Simulation summary

Q: What does GGA-PBE give for the (001) C54-titanium disilicide surface (8.5-Å-thick slab)?
A: The work function is 3.71 eV.
Measurements on TiSi2 (Fddd) find a work function of 3.95 eV.

Q: What does LDA give for the (001) WMo$_{2}$ surface [Fmmm, orthorhombic] (6.7-Å-thick slab)?
A: The work function is 4.63 eV.

Q: What does BLYP give for the (010) NbW surface [Cmmm, orthorhombic] (4.6-Å-thick slab)?
A: The work function is 3.72 eV.

Task: estimate the GGA-PBEsol result for the (100) Ni$_{3}$Fe surface [I4/mmm, tetragonal] (7.0-Å-thick slab).
Answer: work function 4.84 eV